C3Ga3Mn4Y2 in C2, No. 5 by r²SCAN -> ħω_p 1.91 eV, root-mean-square Fermi velocity 2.42 ×10⁵ m/s, resistivity–mean free path product (ρλ) 36.6 ×10⁻¹⁶ Ω m², smallest principal plasma frequency 1.11 eV, maximum Drude plasma frequency 2.20 eV, resistivity–mean free path product along the best axis 28.7 ×10⁻¹⁶ Ω m²
Ge2PdSc6 in P-62m, No. 189 by r²SCAN -> ħω_p 2.00 eV, root-mean-square Fermi velocity 2.49 ×10⁵ m/s, resistivity–mean free path product (ρλ) 35.2 ×10⁻¹⁶ Ω m², smallest principal plasma frequency 1.18 eV, maximum Drude plasma frequency 3.03 eV, resistivity–mean free path product along the best axis 16.9 ×10⁻¹⁶ Ω m²
CaPt2Si in Pnma by r²SCAN -> ħω_p 3.77 eV, root-mean-square Fermi velocity 5.72 ×10⁵ m/s, resistivity–mean free path product (ρλ) 20.4 ×10⁻¹⁶ Ω m², smallest principal plasma frequency 3.26 eV, maximum Drude plasma frequency 4.30 eV, resistivity–mean free path product along the best axis 16.2 ×10⁻¹⁶ Ω m²
AsS2Sc6Te3 in C2/m, No. 12 by r²SCAN -> ħω_p 2.72 eV, root-mean-square Fermi velocity 3.76 ×10⁵ m/s, resistivity–mean free path product (ρλ) 26.4 ×10⁻¹⁶ Ω m², smallest principal plasma frequency 1.57 eV, maximum Drude plasma frequency 3.20 eV, resistivity–mean free path product along the best axis 19.6 ×10⁻¹⁶ Ω m²
Ra3OsO6 in I4/m by r²SCAN -> ħω_p 0.70 eV, root-mean-square Fermi velocity 1.14 ×10⁵ m/s, resistivity–mean free path product (ρλ) 151 ×10⁻¹⁶ Ω m², smallest principal plasma frequency 0.19 eV, maximum Drude plasma frequency 0.85 eV, resistivity–mean free path product along the best axis 105 ×10⁻¹⁶ Ω m²
As2CoLaPd in P4/nmm, No. 129 by r²SCAN -> ħω_p 3.90 eV, root-mean-square Fermi velocity 5.04 ×10⁵ m/s, resistivity–mean free path product (ρλ) 16.8 ×10⁻¹⁶ Ω m², smallest principal plasma frequency 2.76 eV, maximum Drude plasma frequency 4.36 eV, resistivity–mean free path product along the best axis 13.2 ×10⁻¹⁶ Ω m²
BaLa2Mg in P4mm, No. 99 by r²SCAN -> ħω_p 2.55 eV, root-mean-square Fermi velocity 3.35 ×10⁵ m/s, resistivity–mean free path product (ρλ) 26.7 ×10⁻¹⁶ Ω m², smallest principal plasma frequency 2.41 eV, maximum Drude plasma frequency 2.61 eV, resistivity–mean free path product along the best axis 24.8 ×10⁻¹⁶ Ω m²
Ag2Ga2Bi in P4/mbm by r²SCAN -> ħω_p 6.50 eV, root-mean-square Fermi velocity 9.35 ×10⁵ m/s, resistivity–mean free path product (ρλ) 11.5 ×10⁻¹⁶ Ω m², smallest principal plasma frequency 6.05 eV, maximum Drude plasma frequency 7.31 eV, resistivity–mean free path product along the best axis 9.64 ×10⁻¹⁶ Ω m²
Mg5Ni6Si in Immm, No. 71 by r²SCAN -> ħω_p 5.26 eV, root-mean-square Fermi velocity 5.00 ×10⁵ m/s, resistivity–mean free path product (ρλ) 9.33 ×10⁻¹⁶ Ω m², smallest principal plasma frequency 5.01 eV, maximum Drude plasma frequency 5.56 eV, resistivity–mean free path product along the best axis 8.40 ×10⁻¹⁶ Ω m²
Ga2IrSr in Pmmn, No. 59 by r²SCAN -> ħω_p 3.33 eV, root-mean-square Fermi velocity 4.32 ×10⁵ m/s, resistivity–mean free path product (ρλ) 20.9 ×10⁻¹⁶ Ω m², smallest principal plasma frequency 1.66 eV, maximum Drude plasma frequency 4.30 eV, resistivity–mean free path product along the best axis 13.1 ×10⁻¹⁶ Ω m²
Pd8Si in I4/mmm, No. 139 by r²SCAN -> ħω_p 5.45 eV, root-mean-square Fermi velocity 3.74 ×10⁵ m/s, resistivity–mean free path product (ρλ) 7.57 ×10⁻¹⁶ Ω m², smallest principal plasma frequency 5.16 eV, maximum Drude plasma frequency 6.00 eV, resistivity–mean free path product along the best axis 6.40 ×10⁻¹⁶ Ω m²
Ag2Au2Ga3 in C2/m, No. 12 by r²SCAN -> ħω_p 5.68 eV, root-mean-square Fermi velocity 9.48 ×10⁵ m/s, resistivity–mean free path product (ρλ) 15.7 ×10⁻¹⁶ Ω m², smallest principal plasma frequency 4.23 eV, maximum Drude plasma frequency 6.88 eV, resistivity–mean free path product along the best axis 11.7 ×10⁻¹⁶ Ω m²
Ni4As3Se5 in R3 by r²SCAN -> ħω_p 2.36 eV, root-mean-square Fermi velocity 2.97 ×10⁵ m/s, resistivity–mean free path product (ρλ) 28.5 ×10⁻¹⁶ Ω m², smallest principal plasma frequency 2.20 eV, maximum Drude plasma frequency 2.65 eV, resistivity–mean free path product along the best axis 23.8 ×10⁻¹⁶ Ω m²
GeInLa in Cmcm, No. 63 by r²SCAN -> ħω_p 3.28 eV, root-mean-square Fermi velocity 5.52 ×10⁵ m/s, resistivity–mean free path product (ρλ) 27.0 ×10⁻¹⁶ Ω m², smallest principal plasma frequency 2.61 eV, maximum Drude plasma frequency 3.60 eV, resistivity–mean free path product along the best axis 22.2 ×10⁻¹⁶ Ω m²
CaGe4LaPd2 in Amm2, No. 38 by r²SCAN -> ħω_p 4.63 eV, root-mean-square Fermi velocity 6.69 ×10⁵ m/s, resistivity–mean free path product (ρλ) 15.9 ×10⁻¹⁶ Ω m², smallest principal plasma frequency 2.79 eV, maximum Drude plasma frequency 5.64 eV, resistivity–mean free path product along the best axis 10.6 ×10⁻¹⁶ Ω m²
Al6CaIr in P4/mmm, No. 123 by r²SCAN -> ħω_p 5.24 eV, root-mean-square Fermi velocity 7.88 ×10⁵ m/s, resistivity–mean free path product (ρλ) 14.7 ×10⁻¹⁶ Ω m², smallest principal plasma frequency 4.40 eV, maximum Drude plasma frequency 5.62 eV, resistivity–mean free path product along the best axis 12.7 ×10⁻¹⁶ Ω m²
P2PdZr6 in P-62m, No. 189 by r²SCAN -> ħω_p 3.23 eV, root-mean-square Fermi velocity 3.32 ×10⁵ m/s, resistivity–mean free path product (ρλ) 16.3 ×10⁻¹⁶ Ω m², smallest principal plasma frequency 2.48 eV, maximum Drude plasma frequency 4.36 eV, resistivity–mean free path product along the best axis 8.94 ×10⁻¹⁶ Ω m²
AlGe3Ni4Sr2 in P-4m2, No. 115 by r²SCAN -> ħω_p 4.19 eV, root-mean-square Fermi velocity 4.21 ×10⁵ m/s, resistivity–mean free path product (ρλ) 12.3 ×10⁻¹⁶ Ω m², smallest principal plasma frequency 3.07 eV, maximum Drude plasma frequency 4.64 eV, resistivity–mean free path product along the best axis 9.84 ×10⁻¹⁶ Ω m²
AuGa2NiSr in P4/nmm, No. 129 by r²SCAN -> ħω_p 4.63 eV, root-mean-square Fermi velocity 5.92 ×10⁵ m/s, resistivity–mean free path product (ρλ) 14.0 ×10⁻¹⁶ Ω m², smallest principal plasma frequency 3.09 eV, maximum Drude plasma frequency 5.24 eV, resistivity–mean free path product along the best axis 10.9 ×10⁻¹⁶ Ω m²
In3Sb3Zr10 in P-62m, No. 189 by r²SCAN -> ħω_p 2.24 eV, root-mean-square Fermi velocity 3.12 ×10⁵ m/s, resistivity–mean free path product (ρλ) 33.0 ×10⁻¹⁶ Ω m², smallest principal plasma frequency 1.86 eV, maximum Drude plasma frequency 2.85 eV, resistivity–mean free path product along the best axis 22.4 ×10⁻¹⁶ Ω m²
Fe6CoPd12 in R-3 by r²SCAN -> ħω_p 5.11 eV, root-mean-square Fermi velocity 4.77 ×10⁵ m/s, resistivity–mean free path product (ρλ) 13.5 ×10⁻¹⁶ Ω m², smallest principal plasma frequency 5.03 eV, maximum Drude plasma frequency 5.28 eV, resistivity–mean free path product along the best axis 12.6 ×10⁻¹⁶ Ω m²
Ag4InY in F-43m, No. 216 by r²SCAN -> ħω_p 1.12 eV, root-mean-square Fermi velocity 3.83 ×10⁵ m/s, resistivity–mean free path product (ρλ) 185 ×10⁻¹⁶ Ω m²
MoO9Sr3Ta2 in P-3m1, No. 164 by r2SCAN+U -> ħω_p 2.56 eV, root-mean-square Fermi velocity 5.23 ×10⁵ m/s, resistivity–mean free path product (ρλ) 41.3 ×10⁻¹⁶ Ω m², smallest principal plasma frequency 2.28 eV, maximum Drude plasma frequency 2.68 eV, resistivity–mean free path product along the best axis 38.6 ×10⁻¹⁶ Ω m²
Ga2LaRu3 in P6/mmm, No. 191 by r²SCAN -> ħω_p 5.30 eV, root-mean-square Fermi velocity 5.22 ×10⁵ m/s, resistivity–mean free path product (ρλ) 10.1 ×10⁻¹⁶ Ω m², smallest principal plasma frequency 4.36 eV, maximum Drude plasma frequency 6.80 eV, resistivity–mean free path product along the best axis 7.05 ×10⁻¹⁶ Ω m²
LiCeBi2 in P4/nmm by r2SCAN+rVV10 -> ħω_p 3.33 eV, root-mean-square Fermi velocity 4.65 ×10⁵ m/s, resistivity–mean free path product (ρλ) 28.4 ×10⁻¹⁶ Ω m², smallest principal plasma frequency 1.32 eV, maximum Drude plasma frequency 3.97 eV, resistivity–mean free path product along the best axis 21.8 ×10⁻¹⁶ Ω m²
GaPd5Sc in P4/mmm, No. 123 by r²SCAN -> ħω_p 4.45 eV, root-mean-square Fermi velocity 5.73 ×10⁵ m/s, resistivity–mean free path product (ρλ) 15.5 ×10⁻¹⁶ Ω m², smallest principal plasma frequency 4.41 eV, maximum Drude plasma frequency 4.53 eV, resistivity–mean free path product along the best axis 14.5 ×10⁻¹⁶ Ω m²
ScVFe4 in F-43m by r²SCAN -> ħω_p 3.81 eV, root-mean-square Fermi velocity 3.28 ×10⁵ m/s, resistivity–mean free path product (ρλ) 12.5 ×10⁻¹⁶ Ω m², transport spin polarization 28 %
PtSbSr in I4_1md, No. 109 by r2SCAN+rVV10 -> ħω_p 3.66 eV, root-mean-square Fermi velocity 6.25 ×10⁵ m/s, resistivity–mean free path product (ρλ) 23.2 ×10⁻¹⁶ Ω m², smallest principal plasma frequency 3.37 eV, maximum Drude plasma frequency 3.80 eV, resistivity–mean free path product along the best axis 20.8 ×10⁻¹⁶ Ω m²
AlDy2 in Pnma, No. 62 by r²SCAN -> ħω_p 2.44 eV, root-mean-square Fermi velocity 2.86 ×10⁵ m/s, resistivity–mean free path product (ρλ) 24.6 ×10⁻¹⁶ Ω m², smallest principal plasma frequency 2.12 eV, maximum Drude plasma frequency 2.77 eV, resistivity–mean free path product along the best axis 20.2 ×10⁻¹⁶ Ω m²
Ag6TiCl12 in R-3 by r2SCAN+rVV10 -> ħω_p 0.85 eV, root-mean-square Fermi velocity 1.19 ×10⁵ m/s, resistivity–mean free path product (ρλ) 90.7 ×10⁻¹⁶ Ω m², smallest principal plasma frequency 0.15 eV, maximum Drude plasma frequency 1.04 eV, resistivity–mean free path product along the best axis 61.7 ×10⁻¹⁶ Ω m²
AuBa2CaSr in P4/mmm, No. 123 by r²SCAN -> ħω_p 2.38 eV, root-mean-square Fermi velocity 3.91 ×10⁵ m/s, resistivity–mean free path product (ρλ) 36.3 ×10⁻¹⁶ Ω m², smallest principal plasma frequency 2.20 eV, maximum Drude plasma frequency 2.47 eV, resistivity–mean free path product along the best axis 34.4 ×10⁻¹⁶ Ω m²
MgRu5Ta4 in P4/mmm, No. 123 by r²SCAN -> ħω_p 3.67 eV, root-mean-square Fermi velocity 3.70 ×10⁵ m/s, resistivity–mean free path product (ρλ) 15.3 ×10⁻¹⁶ Ω m², smallest principal plasma frequency 1.14 eV, maximum Drude plasma frequency 4.42 eV, resistivity–mean free path product along the best axis 10.6 ×10⁻¹⁶ Ω m²